Computed values

When the etch step Br2(g) → Br (on a further Si) + Br (on a further Si), with the surface's Si-Si parted, and Si-H formed (the first reaction of Br2 near the Si-Si back bond of (*Si)SiBr3; once the site has reacted with 2 HBr) on (2×1)-reconstructed Si(100) surface with each dimer atom capped by a single H (1.18 nm² slab model) is calculated with r2SCAN+rVV10 (remark: this method missed its lab check on barriers; another bond may react more easily), the E_act (adsorbed reactants → TS) is 1.10 eV, the relative TS energy (separated reactants = 0) is 0.73 eV, the E_a (reverse) is 1.47 eV and the effective barrier (largest energy rise from an earlier to a later state along the pathway) is 1.10 eV.

When the reaction O-Si(OEt)3* + NH2 → O-Si(OEt)2(OCHMe)* + NH3 (hydrogen abstraction by a radical; following O-H* + Si(OEt)4 → O-Si(OEt)3* + EtOH; the grafted Si is bonded to one O of the surface) on (101) face of α-cristobalite (SiO2) bearing 4.9 single silanols (≡Si–OH) per square nanometre (lateral cell size 1.63 nm²) is calculated with RPBE//r2SCAN+rVV10 (remark: not checked against measurements; depends by tenths of an eV on whether the radical is hydrogen-bonded; depends on whether the radical takes a hydrogen bond), the E_act (adsorbed reactants → TS) is 0.16 eV, the relative energy of the TS (separated reactants = 0) is -0.01 eV, the ΔE‡_rev (adsorbed products → TS) is 0.75 eV and the overall barrier for reaction and desorption, taken as the largest uphill energy difference from any earlier to any later state is 0.16 eV.

We ran RPBE//r2SCAN+rVV10 on the etch step (*Ge)2GeI2 + HI(g) → (*Ge)GeI3 + *GeH (HI breaking the Ge-Ge back bond; once the site has reacted with 1 HI) on (2×1)-reconstructed Ge(100) surface with each dimer atom capped by a single H (1.28 nm² slab model) (remark: r2SCAN+rVV10 missed its lab check on barriers; a lower path may exist) and found that its E_act (adsorbed reactants → TS) is 1.36 eV, its relative TS energy (separated reactants = 0) is 1.55 eV, its E_a (reverse) is 1.64 eV and its effective barrier (largest energy rise from an earlier to a later state along the pathway) is 1.55 eV.

When the etch step (*N)SiF3 + HF(g) + HF(g) → *NH + HF(g) + SiF4(g) (HF breaking the last Si-N back bond, with a second HF as the proton's relay; once the site has reacted with 2 HF; the site also has a dative bond to *NH2) on amorphous Si3N4 with 4.3 NH2 and 4.3 NH per nm² (at the Si that starts bonded to F at 1.61, F at 1.61, F at 1.63, N at 1.73 and N at 2.15 Å, whose 1.73 Å bond breaks, 1.16 nm² cell) is calculated with RPBE//r2SCAN+rVV10 (remark: r2SCAN+rVV10 missed its lab check on barriers; a barrierless path may exist; a higher saddle may lie on the way; its edge-sharing tetrahedra may be unusually reactive; one patch of a glass that a learned potential made; one site of one small amorphous model; the relay never takes the proton; the saddle covers only part of the step; the surface is metastable, as it has a lower form), the E_act (adsorbed reactants → TS) is 1.54 eV, the relative TS energy (separated reactants = 0) is 0.75 eV and the ΔE‡_rev (adsorbed products → TS) is 1.91 eV.